Calculated properties

When one CO2 molecule in amorphous SiOCN with 11% H (modelled as Si40O40N18C10H14) (at one cell's lowest site, centred 2.85 Å from the nearest atom of the undisturbed glass, closest contact O to H 2.18 Å) is calculated with PBE0-D3(BJ) on r2SCAN+rVV10 geometries (remark: not checked against measurements; the glass is a bond-switching model; for the intact gas, which may also react with the glass), the solution energy (relative to the free gas, negative if bound) is -0.49 eV.

We ran r2SCAN+rVV10 on one Ar atom in GeS₂ (amorphous) (most stable site in a single supercell, center 3.01 Å from the nearest unperturbed host atom, shortest guest–host distance d(Ar–S) = 3.46 Å) (remark: not checked against measurements; a learned potential made the glass) and found that its solution energy (relative to the free gas, negative if bound) is -0.09 eV and its zero-point vibrational energy (ZPVE) correction to the solution energy is 0.01 eV.

When Mo interstitial in amorphous SiBCN with an H content of 8% (net charge 0, mean of per-cell minimum-energy sites) is calculated with PBEsol on r2SCAN geometries (remark: not checked against measurements; the glass is a bond-switching model; the guest binds to a flaw of the glass in some cells; the glass settled further in some cells; this method may prefer other sites), the heat of solution relative to bulk Mo is 0.46 eV and the dissolution energy with respect to a free Mo atom is -6.66 eV.

When the point defect Li_Si in cobalt disilicide (No. 225) is calculated with optB86b-vdW on r2SCAN geometries (remark: not checked against measurements), the dissolution energy of Li with elemental bulk Li and Si as reference states is 1.32 eV.

When Cl bound to the Au vacancy in gold dialuminide (No. 225) (Cl coordinated by 8 Al, vacancy formation energy included, Cl from HCl releasing H₂, removed Au referenced to elemental Au) is calculated with RPBE on rescaled r2SCAN geometries (remark: not checked against measurements; it has a very soft mode at the vacancy, so its vibrations are rough), the solution energy with zero-point vibrational energy (ZPVE) evaluated at the r2SCAN level is 3.69 eV.

When Ni on C's site in WC (P-6m2) is calculated with optB86b-vdW on r2SCAN geometries (remark: not checked against measurements), the heat of solution of nickel (references: bulk Ni, diamond-phase carbon) is 5.41 eV.

We ran PBEsol on rescaled r2SCAN geometries on interstitial F in ScAl (Pm-3m) (most stable site, F next to 2 Al and 4 Sc, F taken from F2 gas) (remark: not checked against measurements) and found that its E_sol (no ZPE) is -2.92 eV and its solution energy with zero-point vibrational energy (ZPVE) evaluated at the r2SCAN level is -2.92 eV.

When an additional zinc atom in the amorphous Al₃O₃N matrix (charge q = +1, E_F − E_VBM = E_g/2, mean of the per-cell minimum-energy sites) is calculated with DD-PBE0 on r2SCAN geometries (remark: not checked against measurements; a learned potential made the glass; the glass settled further in some cells), the dissolution energy with respect to a free Zn atom is 0.74 eV.

When one Ar atom in porous OSG low-k dielectric (SiCOH) with Si:CH3 = 3:2 (represented by Si₂₇C₁₈O₄₅H₅₄) (most stable site in a single supercell, center 2.91 Å from the nearest unperturbed host atom, shortest guest–host distance d(Ar–H) = 3.00 Å) is calculated with rev-vdW-DF2 on r2SCAN+rVV10 geometries (remark: not checked against measurements; the glass is a bond-switching model), the solution energy (relative to the free gas, negative if bound) is -0.20 eV.

We ran r2SCAN+rVV10 on r2SCAN geometries on an extra La atom in organosilicate glass (SiCOH) with one methyl group to each Si (charge q = +1, E_F − E_VBM = E_g/2, mean of the per-cell minimum-energy sites) (remark: not checked against measurements; the glass is a bond-switching model) and found that its heat of solution relative to bulk La is -0.58 eV and its dissolution energy with respect to a free La atom is -4.80 eV.

We ran RPBE on r2SCAN geometries on the point defect Co_Si in pentatitanium trisilicide (No. 193) (chemical potentials bounded by the elemental phases or spontaneous vacancy formation, competing compounds not considered) (remark: not checked against measurements) and found that its defect formation energy of dissolved Co, Ti-rich chemical potentials, bulk Co reference is -0.17 eV and its defect formation energy of dissolved Co, Si-rich chemical potentials, bulk Co reference is 1.83 eV.

We ran r²SCAN on O trapped at a vacancy of Ni in NiAl (Pm-3m) (O next to 4 Al and 1 Ni, including the vacancy's formation, O taken from H2O with release of H2, removed Ni referred to the pure element) (remark: not checked against measurements) and found that its E_sol (no ZPE) is 1.53 eV and its ZPE-corrected solution energy is 1.29 eV.

When the point defect Oᵢ in rhodium monosilicide (No. 62) (lowest-energy site, O referenced to H₂O with H₂ as by-product) is calculated with RPBE on rescaled r2SCAN geometries (remark: not checked against measurements), the E_sol (no ZPE) is 3.01 eV and the solution energy with zero-point vibrational energy (ZPVE) evaluated at the r2SCAN level is 2.80 eV.

We ran rev-vdW-DF2 on r2SCAN+rVV10 geometries on one HF molecule in borophosphosilicate glass with three B and two P to 14 Si (modelled as Si28B6P4O75) (at one cell's lowest site, centred 2.52 Å from the nearest atom of the undisturbed glass, closest contact H to O 1.61 Å) (remark: not checked against measurements; the glass is a bond-switching model; for the intact gas, which may also react with the glass) and found that its solution energy (relative to the free gas, negative if bound) is -0.61 eV.

When one triplet O2 molecule in Si₄O₅N₂ (amorphous) (most stable location in one simulation box, center-to-nearest-atom distance in undisturbed glass: 3.04 Å, shortest O···O contact: 3.00 Å) is calculated with rev-vdW-DF2 on r2SCAN+rVV10 geometries (remark: not checked against measurements; a learned potential made the glass; the search can miss sites where the gas takes an electron or reacts), the solution energy (relative to the free gas, negative if bound) is -0.25 eV.

We ran r2SCAN on r2SCAN+rVV10 geometries on one N2 molecule in organosilicate glass (SiCOH) with CH3/Si = 1/3 (Si₃₀C₁₀O₅₅H₃₀ model) (most stable site in a single supercell, center 2.64 Å from the nearest unperturbed host atom, shortest guest–host distance d(N–H) = 2.83 Å) (remark: not checked against measurements; the glass is a bond-switching model) and found that its solution energy (relative to the free gas, negative if bound) is -0.04 eV.

When La on Ti's site in TiAl3 (I4/mmm) (rich limits set by the pure elements or spontaneous vacancies, ignoring other compounds) is calculated with PBEsol on r2SCAN geometries (remark: not checked against measurements), the defect formation energy of dissolved La, Ti-rich chemical potentials, bulk La reference is 2.47 eV and the defect formation energy of dissolved La, Al-rich chemical potentials, bulk La reference is 0.85 eV.

When the point defect Ni_W in wolfram (No. 229) is calculated with RPBE on r2SCAN geometries (remark: not checked against measurements), the heat of solution of Ni from bulk nickel is 1.05 eV.

We ran PBEsol on r2SCAN geometries on a single Cu impurity atom in fluorosilicate glass (FSG) (SiOF) with 7% F (charge q = +2, E_F − E_VBM = E_g/2, mean of the per-cell minimum-energy sites) (remark: not checked against measurements; the glass is a bond-switching model) and found that its heat of solution relative to bulk Cu is 5.45 eV and its dissolution energy with respect to a free Cu atom is 1.37 eV.

We ran PBEsol on rescaled r2SCAN geometries on O trapped at a vacancy of Pd in Pd2Si (P-62m) (the lowest of the inequivalent Pd sites, O next to 2 Si, including the vacancy's formation, O taken from H2O with release of H2, removed Pd referred to the pure element) (remark: not checked against measurements; the whole cell distorts, so it may depend much on the cell's size) and found that its E_sol (no ZPE) is 3.09 eV and its solution energy with zero-point vibrational energy (ZPVE) evaluated at the r2SCAN level is 2.87 eV.

We ran r²SCAN on the point defect Co_N in dimolybdenum nitride (No. 141) (chemical potentials bounded by the elemental phases or spontaneous vacancy formation, competing compounds not considered) (remark: not checked against measurements; the host's order may not be its lowest; the perfect host can distort, which makes this less sure) and found that its defect formation energy of dissolved Co, Mo-rich chemical potentials, bulk Co reference is 3.87 eV and its defect formation energy of dissolved Co, N-rich chemical potentials, bulk Co reference is 3.91 eV.

When N bound to the Ir vacancy in iridium monosilicide (No. 62) (N coordinated by 3 Si and 1 Ir, vacancy formation energy included, N referenced to N₂ gas and removed Ir to elemental Ir) is calculated with r2SCAN+rVV10 on rescaled r2SCAN geometries (remark: not checked against measurements), the E_sol (no ZPE) is 1.83 eV and the solution energy with zero-point vibrational energy (ZPVE) evaluated at the r2SCAN level is 1.86 eV.

We ran r²SCAN on Cl bound to the Al vacancy in OsAl (No. 221) (Cl coordination: 4 Al + 3 Os, one Os shifted from Os site to Al site, includes vacancy creation, reference states: gaseous Cl₂ for Cl, pure element for removed Al) (remark: not checked against measurements) and found that its E_sol (no ZPE) is 4.63 eV and its ZPE-corrected solution energy is 4.65 eV.

We ran PBE0-D3(BJ) on r2SCAN+rVV10 geometries on one Kr atom in hydrogenated amorphous silicon carbon nitride (SiCN:H) with 21 at.% H (model composition Si₄₆N₃₂C₂₆H₂₈) (most stable site in a single supercell, center 1.69 Å from the nearest unperturbed host atom, shortest guest–host distance d(Kr–H) = 2.55 Å) (remark: not checked against measurements; the glass is a bond-switching model; bonds of the glass change; counted from a lower form of the glass) and found that its solution energy (relative to the free gas, negative if bound) is -0.30 eV.

When one He atom in Zr₂Al₂O₇ (amorphous) (most stable site in a single supercell, center 2.18 Å from the nearest unperturbed host atom, shortest guest–host distance d(He–O) = 2.32 Å) is calculated with PBE0-D3(BJ) on r2SCAN+rVV10 geometries (remark: not checked against measurements; a learned potential made the glass), the solution energy (relative to the free gas, negative if bound) is 0.48 eV.

When the point defect Ru_Ta in tantalum(III) nitride (No. 187) is calculated with RPBE on r2SCAN geometries (remark: not checked against measurements), the dissolution energy of Ru with elemental bulk Ru and Ta as reference states is 3.60 eV.

When one Cl2 molecule in SiO₂ (amorphous) (most stable site in a single supercell, center 3 Å from the nearest unperturbed host atom, shortest guest–host distance d(Cl–O) = 2.80 Å) is calculated with r2SCAN on r2SCAN+rVV10 geometries (remark: not checked against measurements; a learned potential made the glass), the solution energy (relative to the free gas, negative if bound) is -0.01 eV.

When O trapped at a vacancy in Ag (Fm-3m) (O next to 4 Ag, including the vacancy's formation, O taken from H2O with release of H2) is calculated with r²SCAN (remark: not checked against measurements), the E_sol (no ZPE) is 2.96 eV and the ZPE-corrected solution energy is 2.69 eV.

When one Ne atom in P-doped amorphous SiO2 (PSG) with eight Si atoms for every P atom (simulation cell Si₃₂P₄O₇₄) (most stable site in a single supercell, center 3.08 Å from the nearest unperturbed host atom, shortest guest–host distance d(Ne–O) = 3.09 Å) is calculated with r2SCAN+rVV10 (remark: not checked against measurements; the glass is a bond-switching model), the solution energy (relative to the free gas, negative if bound) is -0.15 eV and the zero-point vibrational energy (ZPVE) correction to the solution energy is 0.01 eV.

We ran PBEsol on r2SCAN geometries on one excess Rh atom in hydrogenated a-SiCN at 39 at.% H (charge q = -1, E_F − E_VBM = E_g/2, mean of the per-cell minimum-energy sites) (remark: not checked against measurements; the glass is a bond-switching model) and found that its heat of solution relative to bulk Rh is 1.68 eV and its dissolution energy with respect to a free Rh atom is -5.00 eV.

When Ni on Ta's site in TaC (Fm-3m) is calculated with optB86b-vdW on r2SCAN geometries (remark: not checked against measurements), the dissolution energy of Ni with elemental bulk Ni and Ta as reference states is 3.66 eV.

When one H2 molecule in sp²-bonded amorphous phase of BN (most stable site in a single supercell, center 2.88 Å from the nearest unperturbed host atom, shortest guest–host distance d(H–N) = 2.68 Å) is calculated with rev-vdW-DF2 on r2SCAN+rVV10 geometries (remark: not checked against measurements; the glass is a bond-switching model; for the intact gas, which may also react with the glass), the solution energy (relative to the free gas, negative if bound) is -0.13 eV.